Relaxed structures from a DFT study of the gas-phase protolysis RhCp(CO)2 + CH3CH2OH → Rh(CH3CH2O)(CO)2 + CpH

They can include metastable forms and fragments. Learned potentials proposed many of the starting structures.

The products' complex (9 C, 11 H, 3 O and 1 Rh atoms, singlet), relaxed in ωB97X-D3(BJ):
24
pbc="F F F"
Rh 0.671 0.401 0.374
C -1.348 1.177 -0.556
H -0.889 1.322 -1.536
C -2.013 2.226 0.244
H -1.955 3.294 0.027
C -2.672 1.649 1.268
H -3.234 2.167 2.047
C -2.499 0.155 1.216
H -3.465 -0.347 1.024
C -1.592 -0.047 0.027
H -1.401 -1.011 -0.447
C 2.51 0.286 0.766
O 3.619 0.23 1.013
C 0.354 1.169 2.047
O 0.162 1.625 3.078
C 2.093 -2.451 -1.273
H 1.181 -3.054 -1.412
H 2.943 -2.998 -1.714
H 2.271 -2.357 -0.188
C 1.921 -1.078 -1.919
H 2.861 -0.497 -1.806
H 1.778 -1.213 -3.009
O 0.815 -0.375 -1.425
H -2.113 -0.273 2.157
